| crystal | space group | theory | bulk modulus [GPa] | observed |
|---|---|---|---|---|
| Na₂NiO₄Si | P2/m | DFT (r2SCAN) | 146 | - |
| ZrSbN3 | R3c | DFT (r2SCAN) | 193 | - |
| C₂Cr₄GeIn | P6₃/mmc | DFT (r2SCAN) | 125 | - |
| Cl₂P₅S₃₂Sc₃Si₃Zr₅ | P1 | r2SCAN+rVV10 | 19 | - |
| NaPbNdIrO6 | P21 | DFT (r2SCAN) | 100 | - |
| Cr5Po2Te6 | P-3m1 | DFT (r2SCAN) | 43 | - |
| FFeO₃Ti | P2₁ | r2SCAN+U | 181 | - |
| CuFeO(OH)2F | P21/m | r2SCAN+U+rVV10 | 62 | - |
| ZnFeOCl3 | P21 | r2SCAN+U+rVV10 | 14 | - |
| B₆O | R-3m | r2SCAN+rVV10 | 238 | bulk modulus 221 GPa (ceramic, 298 K, with <1% B2O3, extrapolated to zero porosity) |
| Mn₂NiO₆ | P-31m | r2SCAN+U+rVV10 | 77 | - |
| N₂Sr₃ | R-3c | DFT (r2SCAN) | 58 | - |